Simulation summary

- SrAu3Ge (P4/nmm): r2SCAN meta-GGA density of states within about 0.2 eV of the Fermi level 0.418 states/eV per atom